Q: What does r²SCAN+rVV10 shifted to the HSE06 gap give for C₁₃H₁₆O₄S₂ [P2₁]?
A: The long-wavelength index of refraction is 1.70, the high-frequency relative permittivity is 2.89, the optical constant n at 589 nm is 1.73, the zero-frequency electronic birefringence Δn(0) is 0.159, the Δn(589 nm) is 0.179 and the V-number is 33.